Simulation summary

Ca₄ZnCu₅Al₂ intermetallic [Amm2]
functional: OFR2
N(E) within ~0.4 eV of EF: 0.469 states/eV per atom

Ca₂Ni₂Ge (calcium nickel germanide), film, in (100) orientation,, thickness t ≈ 9 Å (ordered-cell indices), Ba substitution at the outermost Ca sites
functional: HSE03
N(E) within ~0.2 eV of EF: 0.556 states/eV per atom

TiPt₂Al intermetallic [P4/mmm]
functional: EAM (force field)
remark: doubtful: it relaxed to a cell whose proportions differ from the given one's by over 8%
mean atomic volume: 15.6 A^3/atom

Cr₂TiHf₂N₅ (chromium titanium hafnium nitride) [R3̄m], neutral Hf on the Ti site (Hf_Ti), 40-atom simulation cell
functional: hybrid DFT (HSE06)
total magnetic moment per cell: 22.45 μ_B
maximum local spin moment: 2.555 μ_B

Ba₂Sr₃Pd intermetallic [Immm], (100) slab, film thickness 8.8 Å
functional: BEEF-vdW
work function φ: 2.66 eV

NiAu4Zn3 [P4/mmm], neutral Au vacancy (next to 6 Au and 8 Zn), 32-atom cell, from the pure elements
functional: OFR2
remark: doubtful: it includes the strain energy of another functional's geometry
ΔEf: 0.63 eV

Sb₂Te₃ [P3̄m1], two-dimensional crystal, thickness of 2 layers
functional: r²SCAN+D4
ionization energy: 4.86 eV

MgMnAu₂ intermetallic, film, in (110) orientation,, around 9 angstroms thick, outermost magnesium swapped out for zinc
functional: DFT (r2SCAN)
calculated band gap Eg: 0.00 eV

AgSn₄Se₅ (silver tin selenide) [I4/m], (110) slab, film thickness 13.0 Å
functional: r²SCAN-L
work function φ: 4.53 eV

Co₂Ni₃As₂ (cobalt nickel arsenide), film, in (010) orientation,, thickness ≈ 11 Å, indices referred to the ordered cell
functional: DFT (r2SCAN)
remark: doubtful: the cell isn't fully relaxed
work function φ: 4.10 eV

CuMnBiSe₃ (copper manganese bismuth selenide) [P2₁/m], (010) slab, film thickness 3.9 Å
functional: PBEsol+DMFT
remark: not the ground state
largest long-lived d-shell local moment in the paramagnetic state: 4.775 μ_B
highest instantaneous on-site magnetic moment of the d electrons: 4.799 μ_B

ordered In₀.₈₇₅Ga₀.₁₂₅P₀.₁₂₅As₀.₈₇₅ [P1], neutral As vacancy (V_As) (site 3 of 7), 32-atom cell, μi = μi(pure element)
functional: PET-OMAD-S+D3(BJ) (machine-learned potential)
ΔEf: 2.12 eV

TiNi3Si4 [Pmc21]
functional: PBEsol+DMFT
largest long-lived d-shell local moment in the paramagnetic state: 0.141 μ_B
highest instantaneous on-site magnetic moment of the d electrons: 1.607 μ_B

B2 PdAl [Pm-3m], Sn substituting for Pd, 1 in 16
functional: HISS
N(E) within ~0.4 eV of EF: 0.221 states/eV per atom

La₂Se₃ (lanthanum selenide) [P2₁/m], (110) slab, film thickness 11.3 Å
functional: OFR2
calculated band gap Eg: 1.44 eV
experimental value: bulk La2Se3 (I-43d): band gap 2.3 eV

Rb2MoWBr12 [R-3m]
functional: PET-OMat-S (machine-learned potential)
enthalpy of formation: -0.97 eV atom⁻¹

Be₃HgTe₃S [R3m]
functional: DFT (r2SCAN)
calculated band gap Eg: 1.24 eV

Zr₃NbN₃ (zirconium niobium nitride) [Cmcm], (110) slab, film thickness 12.6 Å
functional: BEEF-vdW
N(E) within ~0.2 eV of EF: 0.706 states/eV per atom

PdAu₆In₂ intermetallic [C2/m]
functional: hybrid DFT (HSE06)
remark: doubtful: it includes the strain energy of another functional's geometry
enthalpy of formation: -0.23 eV atom⁻¹

Rb2TiCl4Br2 [I4/mmm], (100) surface, 14.3 Å film
functional: DFT (PBEsol)
EA: 4.87 eV

Ca₂MgCu₃Sn₄ intermetallic [C222], Li incorporated on the Ca sublattice (Li_Ca), 1-in-6 replacement
functional: DFT-LDA
remark: doubtful: it includes the strain energy of another functional's geometry
substitutional energy: 1.89 eV

AlB2 [P6/mmm]
functional: hybrid DFT (HSE06)
N(E) within ~0.4 eV of EF: 0.113 states/eV per atom

PtSTe [Pm], Se incorporated on the S sublattice (Se_S) (site 3 of 4), 1-in-16 replacement
functional: r²SCAN+D3(BJ)
a-axis length: 6.565 Å
lattice parameter b: 3.790 Å
lattice parameter c: 10.60 Å
average distance from the dopant site to its 3 nearest neighbors: 2.540 Å
relative change in mean atomic volume: 0.131 %

YAuO (yttrium gold oxide) [P4/nmm], (100) slab, film thickness 9.5 Å
functional: DFT (r2SCAN)
average nearest-neighbor distance ⟨dNN⟩: 2.417 Å
distance between the top and bottom atomic planes of the slab: 7.808 Å
minimum nearest-neighbour distance: 2.127 Å